Within hybrid DFT (HSE06), Co4MnNi3B4 (Amm2) is found to have a magnetization M of 0.8 μB per atom.